DFT results

LiSbO2 [P21/c] by r2SCAN+rVV10 => nearest neighbours (Sb–O) 1.89 Å, nearest neighbours (Li–O) 1.91 Å
Ba2Mn3As2O2 [I4/mmm] by r2SCAN => nearest neighbours (Mn–O) 2.11 Å, nearest neighbours (Mn–As) 2.57 Å, nearest neighbours (Ba–O) 2.76 Å
Zn2SiO4 [R-3] by r2SCAN => nearest neighbours (Si–O) 1.63 Å, nearest neighbours (Zn–O) 1.94 Å
BiPaS4 [#12] by r2SCAN+rVV10 => nearest neighbours (Pa–S) 2.60 Å, nearest neighbours (Bi–S) 2.81 Å
MgCd2Cl6 [#12] by r2SCAN+rVV10 => nearest neighbours (Mg–Cl) 2.51 Å, nearest neighbours (Cd–Cl) 2.62 Å
GaAl2Te3 [#12] by r2SCAN+rVV10 => nearest neighbours (Ga–Al) 2.47 Å, nearest neighbours (Al–Al) 2.55 Å, nearest neighbours (Al–Te) 2.65 Å
Ba3CuRu2O9 [#11] by r2SCAN => nearest neighbours (Ru–O) 1.88 Å, nearest neighbours (Cu–O) 1.95 Å, nearest neighbours (Ba–O) 2.76 Å
V9S8 [#1] by r2SCAN => nearest neighbours (V–S) 2.37 Å
orthorhombic cupric telluride by r2SCAN+rVV10 => nearest neighbours (Cu–Te) 2.59 Å
weberite-type Gd3TaO7 [#20] by r2SCAN => nearest neighbours (Ta–O) 1.93 Å, nearest neighbours (Gd–O) 2.24 Å
CuSbSe2 [R3m] by r2SCAN+rVV10 => nearest neighbours (Cu–Se) 2.33 Å, nearest neighbours (Sb–Se) 2.79 Å
EuPdP [#194] by r2SCAN => nearest neighbours (Pd–P) 2.39 Å, nearest neighbours (Eu–Pd) 3.17 Å
Sr3WO6 [Cc] by r2SCAN => nearest neighbours (W–O) 1.85 Å, nearest neighbours (Sr–O) 2.37 Å
GeAs4Te7 [#164] by r2SCAN+rVV10 => nearest neighbours (As–Te) 2.83 Å, nearest neighbours (Ge–Te) 2.93 Å
Sr4Ir [#64] by r2SCAN+rVV10 => nearest neighbours (Sr–Ir) 2.86 Å
PbGa2ZrCl8 [P2/m] by r2SCAN+rVV10 => nearest neighbours (Zr–Cl) 2.42 Å, nearest neighbours (Ga–Cl) 2.72 Å, nearest neighbours (Pb–Cl) 2.85 Å
BaSrPt [#156] by r2SCAN+rVV10 => nearest neighbours (Sr–Pt) 3.02 Å, nearest neighbours (Ba–Pt) 3.08 Å
Bi2RuO6 [#12] by r2SCAN => nearest neighbours (Ru–O) 1.77 Å, nearest neighbours (Bi–O) 2.29 Å
InAlS2 [#12] by r2SCAN+rVV10 => nearest neighbours (Al–S) 2.25 Å, nearest neighbours (In–S) 2.94 Å
Ag3SbTe4 [C2/m] by r2SCAN+rVV10 => nearest neighbours (Ag–Te) 2.79 Å, nearest neighbours (Sb–Te) 3.01 Å
HfZrSe4 [#12] by r2SCAN+rVV10 => nearest neighbours (Hf–Se) 2.67 Å, nearest neighbours (Zr–Se) 2.69 Å
epsilon-indium(II) selenide by r2SCAN+rVV10 => nearest neighbours (In–Se) 2.64 Å
Ta4C3N [#221] by r2SCAN => nearest neighbours (Ta–C) 2.22 Å, nearest neighbours (Ta–N) 2.22 Å
Bi3In5S12 [#12] by r2SCAN => nearest neighbours (In–S) 2.52 Å, nearest neighbours (Bi–S) 2.63 Å
rock-salt ScAs [Fm-3m] by r2SCAN => nearest neighbours (Sc–As) 2.74 Å
TaMoS4 [#8] by r2SCAN+rVV10 => nearest neighbours (Mo–S) 2.42 Å, nearest neighbours (Ta–S) 2.44 Å
AsP [#160] by r2SCAN+rVV10 => nearest neighbours (As–P) 2.42 Å
MgCdSi2P4 [I-4] by r2SCAN => nearest neighbours (Si–P) 2.25 Å, nearest neighbours (Mg–P) 2.54 Å, nearest neighbours (Cd–P) 2.57 Å
AgTaS3 [#63] by r2SCAN => nearest neighbours (Ag–S) 2.44 Å, nearest neighbours (Ta–S) 2.53 Å
BiMg2MnO6 [R3] by r2SCAN => nearest neighbours (Mn–O) 1.89 Å, nearest neighbours (Mg–O) 2.01 Å, nearest neighbours (Bi–O) 2.16 Å
Ba2PtGe [#160] by r2SCAN+rVV10 => nearest neighbours (Pt–Ge) 2.58 Å, nearest neighbours (Ba–Ge) 3.32 Å, nearest neighbours (Ba–Pt) 3.32 Å
Sr4Ni [#64] by r2SCAN+rVV10 => nearest neighbours (Sr–Ni) 2.91 Å